First-principles data

ordered CsYHgSe1.5S1.5 in Cm, No. 8 by r2SCAN meta-GGA → E_mix (ref. CsYHgSe3 and CsYHgS3, both Cmcm) 7.227 meV per atom